DFT-LDA run on Cu6Ir3Pt (space group P-6m2) finished: density of states within about 0.2 eV of the Fermi level = 0.887 states/eV per atom
DFT (PBE) run on Ga1 In1 S1 Se1, 2D form (remark: doubtful) finished: ionization potential = 6.03 eV
DFT (PBE) run on Al2PAs (space group Cm), +1% uniaxial strain along [100] finished: energy relative to the unstrained cell = 0.896 meV/atom, uniaxial stress, positive in tension = 1.271 GPa
DFT (PBE) run on Nb1 O8 Ru3 (space group R-3), -3.6% axial strain along [1-100] at fixed cross-section finished: mean distance to the nearest neighbour = 1.984 Å, shortest distance from Nb to its first shell of neighbours = 1.997 Å, longest distance from Nb to its first shell of neighbours = 2.032 Å